Computed values

alpha-Al2O3 (R-3c), gold interstitial (Au_i), charge 0, spin 1/2, about C1 symmetry, nucleus: O with 3 Al at 1.82 to 1.99 Å and 1 Au at 2.13 Å, 2.13 Å from the atom with the most spin by DFT-HSE06 (remark: this charge is never the stable one) -> integrated p spin density inside the atomic PAW sphere 0.110 electrons
m-HfO2, pair made of indium on the hafnium site and the hydrogen interstitial (In_Hf–H_i), charge +1, spin 1/2, about C1 symmetry, nucleus: O with 3 Hf at 2.09 to 2.14 Å and 1 O at 2.32 Å, 2.32 Å from the atom with the most spin by DFT-HSE06 -> integrated p spin density inside the atomic PAW sphere 0.265 electrons
HfZrO4 (Pc), pair made of carbon on the oxygen site and yttrium on the zirconium site (C_O–Y_Zr), polar orthorhombic phase, Hf and Zr in alternate (001) planes, charge 0, spin 1/2, on the O site with 2 Hf and 1 Zr at a mean 2.11 Å, about C1 symmetry, nucleus: O with 1 Zr at 2.00 Å, 1 Hf at 2.05 Å and 1 Y at 2.28 Å, 2.81 Å from the atom with the most spin by DFT-HSE06 (remark: this charge is never the stable one) -> integrated p spin density inside the atomic PAW sphere 0.009 electrons
monoclinic Ga2O3, selenium on the oxygen site (Se_O), charge +3, spin 1/2, on the O site with 3 Ga at a mean 1.91 Å, about C1 symmetry, nucleus: O with 1 Se at 1.78 Å and 2 Ga at 1.96 to 2.21 Å, 1.78 Å from the atom with the most spin by DFT-HSE06 (remark: this charge is never the stable one) -> integrated p spin density inside the atomic PAW sphere 0.060 electrons
cubic BN, pair made of a missing boron atom and the hydrogen interstitial (v_B–H_i), charge 0, spin 1, about C3v symmetry, nucleus: N with 3 B at 1.51 to 1.53 Å, with the most spin, mean of 3 alike by DFT-HSE06 -> integrated p spin density inside the atomic PAW sphere 0.379 electrons